DFT results

formula & symmetry & theory & average electron effective mass [m0] \\
\hline
ZrSiC2 & P63mc & DFT-PBE & 0.23 \\